* the reaction CH3OH* → CH3* + OH* on Al/Sc-terminated Al3Sc(111): harmonic transition-state theory on RPBE//rev-vdW-DF2 log10 of the forward rate coefficient in s⁻¹ at 200 °C 1.4, log10 of the forward rate coefficient in s⁻¹ at 300 °C 3.5, log10 of the forward rate coefficient in s⁻¹ at 400 °C 4.9, log10 of the reverse rate coefficient in s⁻¹ per surface site at 300 °C, for unit coverages of the reacting species -6.7, log₁₀ of the surface reaction probability per collision from the gas phase at 300 °C -9.0
* ligand exchange between [SiO(H₂SiO₄)(OH)₂]²⁻ and H₄SiO₄ in water (yielding [SiO(H₂SiO₄)(H₃SiO₄)(OH)]²⁻ + H₂O), ligand, in any protonation state: silicate: ωB97M-V/C-PCM//B3LYP-D4 with no outer waters (remark: not checked against measurements, and ωB97M-V/SMD's mean absolute error on binding constants is 8.1 log units) log K value for the reaction at 25 °C 9.2